First-principles data

At the r2SCAN+rVV10 level, Sn(BF4)2 (tin(II) fluoroborate) (space group C2/m, #12) shows an energy separation ΔE to the next valence band of 1.46 eV.